Q: What does r²SCAN+rVV10 give for a BP (111)A (F-43m)/GaN (111)B (F-43m) heterostructure, coincidence cell 4 (remark: not checked against measurements)?
A: The barrier height for holes going from BP to GaN is 1.85 eV and the barrier height for electrons going from GaN to BP is 1.08 eV.

Task: estimate the r²SCAN with HSE06 band edges result for AlGaN2 (000-1) with a PdH overlayer (remark: this method failed its lab check).
Answer: electron barrier height 1.40 eV and hole barrier height 2.78 eV

Task: estimate the r²SCAN+rVV10 with HSE06 band edges result for the La (0001) (P63/mmc)/BaZnO2 (10-10) (P3121) contact (remark: this method failed a lab check: a barrier's change between two metals on one substrate).
Answer: electron barrier height 0.16 eV and hole barrier height 3.82 eV

Q: What does r²SCAN+rVV10 give for the MoSi2 (110)–single-layer PdS2 interface (remark: the sheet didn't stay whole)?
A: The ideal work of separation (unrelaxed) is 1.595 J/m2, the interfacial separation d_int is 2.301 Å, the WF of the contact is 4.169 eV and the VL shift on addition of the two-dimensional layer is 0.877 eV.

Task: estimate the HSE06 with r²SCAN's spin-orbit shift result for a HfSeS/PtSSe van der Waals heterostructure.
Answer: computed energy gap of PtSSe 2.111 eV and computed energy gap of HfSeS 1.411 eV

Q: What does r2SCAN meta-GGA give for Si (001) with a SrVO3 overlayer?
A: The interface energy is -1.84 J/m2.

Task: estimate the r²SCAN+rVV10 with HSE06 band edges result for the WSi2 (110) (I4/mmm)/MgB7 (001) (Imma) contact (remark: this method failed a lab check: a barrier's change between two metals on one substrate).
Answer: electron barrier height 0.62 eV and hole barrier height 1.54 eV

Task: estimate the r²SCAN+rVV10 result for TiAl(101) on HfSiO4(100) (zircon structure).
Answer: equilibrium interface separation d_eq 1.68 Å

Task: estimate the r²SCAN with HSE06 band edges result for a Ru3Zr/a-ZrO2 gate stack (remark: a learned potential made the glass; doubtful).
Answer: hole barrier height 3.731 eV

Q: What does r2SCAN meta-GGA give for B in place of Si at the interface of SiO2 on Si(001), graded model (1.69×10¹⁴ per cm²) (remark: a nearly equal site gives another shift; an idealized interface; this method failed its lab check)?
A: The energy change on moving the impurity from bulk silicon to the interface is -0.07 eV.

Q: What does r2SCAN meta-GGA give for Cl in Ru?
A: The dγ_SF/dc is -52.967 mJ/m² per at.%, the SFE of the pure metal is 702.062 mJ/m² and the volume change per dissolved impurity atom is 3.781 Å³.

Q: What does r²SCAN with HSE06 band edges give for β-Ga2O3 (001) with a Cr3Ge overlayer (remark: this method failed its lab check)?
A: The electron barrier height is 0.72 eV and the hole barrier height is 3.47 eV.

Q: What does r²SCAN+rVV10 with HSE06 band edges give for the MgAu (111) (Pm-3m)/Pr2O3 (0001) (P-3m1) contact (remark: this method failed a lab check: a barrier's change between two metals on one substrate; 4f levels left out)?
A: The electron barrier height is 1.63 eV and the hole barrier height is 3.57 eV.

Q: What does r²SCAN+rVV10 give for a ScAlN2 (100) (Pmc21) [wurtzite (11-20)]/MgBe2N2 (0001) (P-3m1) junction?
A: The W_sep is 1.96 J/m2, the minimum interfacial distance is 1.66 Å and the interface dipole potential is 1.31 eV.

Task: estimate the r²SCAN+rVV10 result for an AlGaAs2 (100) (P-4m2) [zincblende (110)]/InP (110) (F-43m) junction.
Answer: W_sep 1.87 J/m2, minimum distance across the interface 2.37 Å and interface dipole energy 0.07 eV

Q: What does r²SCAN+rVV10 give for the Na2O (111)/Ag (001) interface?
A: The equilibrium interface separation d_eq is 2.79 Å.